At the transition-state theory on PBE0-D3(BJ) level, the gas-phase reaction Sn(OiPr)4 + NH3 → Sn(NH2)(OiPr)3 + iPrOH (remark: not checked against measurements; the saddle lies below the separated products; the barrier from the reactants' complex may be much higher) shows a log10 of the effective first-order rate constant in s⁻¹ for 100 Pa of coreactant at 200 °C of 1.5, a log10 of the effective first-order rate constant in s⁻¹ for 100 Pa of coreactant at 300 °C of 1.7 and a log10 of the effective first-order rate constant in s⁻¹ for 100 Pa of coreactant at 400 °C of 1.8.
According to r2SCAN-D4/SMD//B3LYP-D4 with no outer waters and a literature proton hydration energy, the deprotonation of [Fe(C6H5O2)(H2O)4]²⁺ in water to give [Fe(C6H4O2)(H2O)4]⁺ and H⁺ (ligand, in any protonation state: catecholate) (remark: the same calculation in ωB97M-V/SMD missed its lab check; the method's mean absolute error on like measurements is 4.0 log units; a ligand is largely a radical, so the oxidation state is only formal) has an ionisation constant pKa at 25 °C of -6.0.